CuPt6Zr (space group P4/mmm), at 16 GPa by PBEsol+SOC => density of states within about 0.2 eV of the Fermi energy 0.805 states/eV per atom
Ga4Zr4TiHf (space group P4/m) by HISS => density of states within about 0.2 eV of the Fermi energy 0.375 states/eV per atom, spin polarisation near the Fermi level 1.09 %, highest spin moment of any atom 1.599 Bohr magnetons
Sn2Cu4MgSr (space group R-3m) by WC => density of states within about 0.2 eV of the Fermi energy 0.301 states/eV per atom
NiPt3 (space group P4/mmm), +0.8% uniaxial strain along [001] by vdW-DF-C09 => density of states within about 0.2 eV of the Fermi energy 1.628 states/eV per atom, average Fermi velocity 3.132 10⁵ m/s, spin polarisation near the Fermi level -20.65 %, highest spin moment of any atom 0.664 Bohr magnetons